According to r2SCAN, Ca3Pt3Si (C2/m) has a density of states at the Fermi level with spin-orbit coupling of 0.40 per eV per atom and an atomization energy per atom with SOC of 4.73 eV/atom.
According to HSE06, monoclinic AuBr2CsI2 (No. 14) has a calculated smallest direct band-gap energy E_g,dir of 1.75 eV, a calculated electronic band gap E_g with SOC included of 1.52 eV and a calculated SOC-corrected minimum direct gap of 1.61 eV.
At the r2SCAN level, monoclinic Bi2Rh3S2 (No. 12) shows a stiffness matrix element C44 of 30.7 GPa, a stiffness matrix element C55 of 20.0 GPa, a stiffness matrix element C66 of 32.2 GPa, a stiffness matrix element C15 of 1.2 GPa, a stiffness matrix element C25 of -1.0 GPa and a stiffness matrix element C35 of -1.5 GPa.
According to r2SCAN+rVV10, BaAg2GaTe4 (I-42m) has a formation enthalpy of -0.67 eV/atom.
At the r2SCAN level, orthorhombic Ca2In5Mg3 (No. 72) shows an average volume per atom of 26.6 Å3/atom.
According to r2SCAN, tetragonal AgSnZn (No. 139) has a formation enthalpy of 0.07 eV/atom.
According to r2SCAN+rVV10, monoclinic As2Ba2Sn (No. 14) has an EFG V_zz (Sn) of 19.8 ×10²¹ V/m² and a (V_xx − V_yy)/V_zz at the Sn site of 0.59.
At the r2SCAN+rVV10 level, rhombohedral Cl3Cs8F3O (No. 166) shows a Cs–O nearest-neighbor distance of 2.86 Å, a Cs–F nearest-neighbor distance of 3.00 Å and a Cs–Cl nearest-neighbor distance of 3.41 Å.